Simulation summary

formula	space group	case	method	remark	result
Ni₂InSb	Pmn2₁, no. 31	-	RPBE	-	DOS near EF (about ±0.2 eV) 0.462 states/eV per atom
HgSO4	F-43m	at 2 GPa	HSE06@PBE	-	calculated smallest valence-to-conduction band gap at the same k-point 4.097 eV
Sn₄CSi₃	Pmm2, no. 25	-	PBE	-	DOS near EF (about ±0.2 eV) 0.169 states/eV per atom
AsGaSe₂Te	R3m, no. 160	-	r2SCAN+D3(BJ)	-	ρ_calc 5.893 g cm⁻³; ⟨dNN⟩ 2.671 angstrom; lattice parameter a 3.860 angstrom; cell parameter along the c axis 28.19 angstrom; mean As-site bond distance (CN = 6) 2.725 angstrom
hexagonal BaVSe₃	-	(0001) plane strained biaxially by +2%	PBEsol	doubtful: the k-mesh, or the interpolation on it, may be too coarse	magnetization M 0.16 μB/atom
Ti4CN3	Pmmm	-	LDA	-	DOS near EF (about ±0.2 eV) 0.379 states/eV per atom
FeAl₂F₉	P3̄m1, no. 164	(0001) plane strained biaxially by -1%	PBE	-	lattice strain perpendicular to the (0001) planes 1.074 %
CdHg₂	P6/mmm, no. 191	-	rVV10	-	DOS near EF (about ±0.2 eV) 0.325 states/eV per atom
ScB₃P₄	Amm2, no. 38	-	rVV10	-	ρ_calc 2.381 g cm⁻³; ⟨dNN⟩ 1.975 angstrom; lattice parameter a 3.329 angstrom; lattice constant b 13.00 angstrom; cell parameter along the c axis 12.97 angstrom; mean Sc-site bond distance (CN = 3) 2.314 angstrom
ZrRu₃C	Pm3̄m, no. 221	applied [001]–[110] shear of +4.5%	PBE	-	DOS near EF (about ±0.2 eV) 0.314 states/eV per atom; elastic strain energy 12.02 meV/atom; shear stress 6.282 GPa
ordered Sc₀.₆₂₅In₀.₂₅Ga₀.₁₂₅N	Cm, no. 8	ε_[100] = +1.5%, uniaxial	PBEsol	-	maximum first-shell bond length around nitrogen 2.351 angstrom; average lateral strain -0.292 %
Si₂GeO₆	C2, no. 5	under biaxial strain of +2.25% in the (001) plane, other dimensions fixed	SevenNet-0 (machine-learned potential)	-	elastic strain energy 3.164 meV/atom; ⟨σ∥⟩ (tension positive) 1.597 GPa